| Crystal | Space group | System | Theory | Remark | Result |
|---|---|---|---|---|---|
| In8N3Sb5 | Cm | neutral indium vacancy defect (site 1 of 8), 48-atom cell | r²SCAN | - | density of states within about 0.4 eV of the Fermi level 0.265 states/eV per atom |
| NaGaSi | P63/mmc | (11-20) surface, 8.2 Å film | r2SCAN+D3(BJ) | - | electron affinity 3.60 eV |
| double perovskite Ca2NiO6W (010) surface | - | 11.0 Å film | HSE | - | mean distance to the nearest neighbour 1.955 Å; distance between the film's outermost nuclei 10.45 Å; shortest distance between two atoms 1.790 Å |
| Hf3Zr3PdSb2 | P31m | neutral Hf-on-Zr antisite, 27-atom cell | GGA-PBEsol | - | density of states within about 0.4 eV of the Fermi level 0.658 states/eV per atom |
| CdHg2SeTe2 | Cmc21 | - | HISS+SOC | - | theoretical band gap 0.50 eV |
| Ga6Al2As7Sb | Cm | - | PET-OMAD-S (machine-learned potential) | - | shear modulus (Hill average) 35.24 GPa; Young's modulus (Hill average) 88.83 GPa; Poisson's ratio (Hill average) 0.260; Vickers hardness (empirical estimate) 5.321 GPa; longitudinal speed of sound in a polycrystal 4.687 km/s; transverse speed of sound in a polycrystal 2.668 km/s |
| In2GeSTe2 | P3m1 | neutral In vacancy (next to 3 S and 3 Te), 24-atom cell, from the pure elements | r2SCAN+SOC | - | formation energy 0.20 eV |
| Pt2Th (001) surface | I4/mmm | 14.3 Å film | HSE | doubtful: it includes the strain energy of another functional's geometry | surface energy 1.15 J/m² |
| calcium manganese pyrophosphate | P-1 | oxygen-site chlorine (site 7 of 7), 1 in 28 | r²SCAN | - | net spin moment of the cell 19 μB; largest spin moment on one atom 4.582 μB |
| GeSe8Si2Sn | C2 | neutral tin vacancy defect, 48-atom cell | r²SCAN | - | net spin moment of the cell 2 μB; largest spin moment on one atom 0.383 μB |
| FePd5Sb | P4/mmm | Os substituting for Fe, 1 in 4 | mBEEF | doubtful: it includes the strain energy of another functional's geometry | substitution energy 2.72 eV |
| BaS2Tl2 | R-3m | - | BEEF-vdW | - | volume 34.7 Å³ per atom |
| GeO14Sc4Si3 | R-3m | - | GGA-PBEsol | doubtful | mean electron effective mass 2.61 electron masses |
| Sr2Ag | Pnma | (001) surface, 11.1 Å film | r²SCAN | - | work function 2.54 eV |
| Cl6LiTiTl2 | - | film, in (10-10) orientation,, about 12 Å thick (on the ordered crystal's own axes), with F for the outermost Cl | GGA-PBEsol | - | electron affinity 3.69 eV |
| La4Pt3Zn | Pmm2 | neutral lanthanum vacancy defect (next to 3 Pt and 4 Zn), 32-atom cell, from the pure elements | HSE | doubtful: it includes the strain energy of another functional's geometry | formation energy 2.51 eV |
| Ca2In8Rh | P4/mmm | neutral indium vacancy defect (site 1 of 3), 33-atom cell, from the pure elements | HSE | doubtful: it includes the strain energy of another functional's geometry | formation energy 0.79 eV |
| BaReF6 | R-3m | (11-20) surface, 7.5 Å film | HISS | - | net magnetic moment 0.38 μB per atom |
| Co2Fe3Pt (10-10) surface | P-3m1 | 3.5 Å film | HSE | - | work function 3.79 eV |
| As3La2PPd4 | P-4m2 | palladium-site gold (site 1 of 3), 1 in 16 | HSE | - | density of states within about 0.4 eV of the Fermi level 0.267 states/eV per atom |
| Ca2Pb2S3Te | I4/mmm | - | HSE | - | volume 27.3 Å³ per atom |
| PtAs | P-3m1 | neutral Pt vacancy, 36-atom cell | GGA-PBEsol | - | density of states within about 0.4 eV of the Fermi level 0.417 states/eV per atom |
| CoLa2NiO6 | R-3 | nickel-site tin, 1 in 4 | GGA-PBEsol | doubtful: the moment doesn't fit the electron count, so bands are partly filled on this k-mesh | density of states within about 0.4 eV of the Fermi level 0.477 states/eV per atom; spin polarisation near the Fermi level -45.20 %; net spin moment of the cell 7.109 μB; largest spin moment on one atom 1.151 μB |
| CaCuNa2S4Y | P-42m | - | B3LYP | - | theoretical band gap 3.22 eV |
| AgAuCuGa2 | Fmm2 | - | GGA-PBEsol | doubtful: it relaxed to a cell whose proportions differ from the given one's by over 8% | volume 15.5 Å³ per atom |
| BaRh2B2 | I4/mmm | (101) surface, 7.3 Å film | HISS+SOC | - | theoretical band gap 0.00 eV |
| Au6InBi5 | R32 | - | r²SCAN | - | volume 25.2 Å³ per atom |
| Co5RuTa2 | Cmmm | tantalum-site niobium, 1 in 8 | r2SCAN+SOC | doubtful: it includes the strain energy of another functional's geometry | substitution energy 0.30 eV |
| HfSbSc | P4/nmm | scandium-site magnesium, 1 in 8 | PET-OMAD-S (machine-learned potential) | - | substitution energy 1.12 eV |
| MoRu2Si3Zr3 | Cm | neutral silicon vacancy defect (next to 1 Mo, 2 Ru and 6 Zr), 27-atom cell | HSE | - | density of states within about 0.4 eV of the Fermi level 0.345 states/eV per atom |
| Au2CuTe4 | C2/m | - | BEEF-vdW | doubtful: it includes the strain energy of another functional's geometry | formation energy 0.07 eV per atom |
| HfSeTe | Pm | sheet, 1 layer | DFT-LDA | doubtful | work function 5.19 eV |